Calculated properties

Within DFT (PBEsol), a slab cut parallel to the (010) plane of Pt5In (film thickness ~8 Å, {110}-oriented with respect to the parent cubic axes, Au in place of the outermost Pt) is found to have an electron work function of 5.1 eV.

A Bi substitutional on Te in a sheet of TeSe2 (1 of 12 replaced) was studied in HSEsol (remark: doubtful: the cells may differ in a second way, such as a distortion that only some of them made, so their differences needn't come from the stated change), where its CBM depth below vacuum equals 4.3 eV.

Within DFT (PBEsol), the (010) facet of Sr3RuC4 [C2/m] (7.5 Å thick film) is found to have a CBM depth below vacuum of 1.0 eV.

Within DFT (r2SCAN), the (010) surface of FrPbBi [Imm2] (10.8 Å film) is found to have a valence band maximum below the vacuum level of 3.4 eV.

Within DFT (r2SCAN), the (100) facet of GeO2 [C2/m] (13.7 Å thick film) is found to have a calculated min. direct gap of 3.088 eV. As measured, bulk GeO2 (rutile, P42/mnm) has a band gap of 4.68 eV.

Within hybrid DFT (HSE06), ordered Cs0.4Li0.6Br [C2/m] is found to have a unit-cell edge length a of 15.78 Å, a lattice parameter b of 4.392 Å, a c lattice constant of 10.15 Å, a mass per unit volume of 3.572 g/cm3, an average distance from each atom to its closest neighbor of 2.759 Å and an angle β between the conventional lattice vectors a and c of 114.9 °.

Ga6P2As3Sb [Pmm2] was studied in DFT (PBEsol), where its V/N equals 23 Å^3/atom.

Within WC, the (001) facet of Sr8Ag [I4/mmm] (6.6 Å thick film) is found to have a DOS within ~0.2 eV of EF of 0.699 states/eV per atom.

Mn2CoGa [F-43m] was studied in PBEsol+SOC, where its DOS within ~0.4 eV of EF equals 1.085 states/eV per atom, its largest atomic spin magnetic moment equals 3.100 μ_B and its maximum absolute site-resolved orbital moment m_orb equals 0.060 μ_B.

Within r2SCAN+D3(BJ)-ATM, an Au substitutional on Al in chalcopyrite CuAlS2 (1 of 8 replaced) (remark: doubtful) is found to have a total spin moment per cell of 0.427 μ_B and a largest atomic spin magnetic moment of 0.036 μ_B.

Sc3NiPtCu3 [P-62c] was studied in DFT (r2SCAN), where its V/N equals 16 Å^3/atom.

Sr2ZnSbP [Ima2] was studied in DFT (PBEsol), where its V/N equals 28 Å^3/atom.

Within hybrid DFT (HSE06), the (010) surface of Mg3Pd3Ga2 [Cmcm] (9.9 Å film) (remark: doubtful: it includes the strain energy of another functional's geometry) is found to have a specific surface energy of 1.0 J/m2.

A S substitutional on Te (site 1 of 2) in Y8BTe4Se3 [R-3m] (1 of 8 replaced) was studied in hybrid DFT (HSE06), where its DOS within ~0.4 eV of EF equals 0.293 states/eV per atom.

Within rMS-RPBEl, CeCr2CSi2 [P4/mmm] is found to have a DOS within ~0.4 eV of EF of 1.023 states/eV per atom.

Within HISS, neutral O at an interstitial site in CoPt5 [Amm2] (supercell of 36 atoms) (remark: doubtful) is found to have a total spin moment per cell of 22.93 μ_B.